DFT results

Q: What does PBEsol ΔSCF on r2SCAN+rVV10 geometries give for a Cl atom (bonded to In; accepting an H bond from O; one of 2 alike) of intact adsorbed InCl3 on am-InGaZnO4 with a surface OH concentration of 6.9 per nm² (θ = 0.86 nm⁻²) (remark: not checked against measurements; one small patch, and a learned potential made the glass; the surface is metastable, as it has a lower form; partly dissociated, with a bond stretched by over 18%; a bond of the surface opens)?
A: The EB(Cl 2p3/2) − EB(Cl 2p3/2, Cl bonded to In in InCl3 gas) is -2.34 eV.